Computed values

Crystal; Case; Method; Remark; Reaction energy at infinite separation of the adsorbed species [eV]
dissociation of adsorbed N2H4 into 2 adsorbed NH2 on Mo(110) at a F precoverage of 10.7 nm⁻²; surface cell area 1.12 nm²; r2SCAN+rVV10//rev-vdW-DF2; "not checked against measurements; the layer has a lower arrangement that the search missed"; -2.41
dissociation of adsorbed CH3C(CH)(CH3)NH2 into adsorbed CH3C(C)(CH3)NH2 and H on Ru(0001); -; RPBE//rev-vdW-DF2; not checked against measurements; -0.52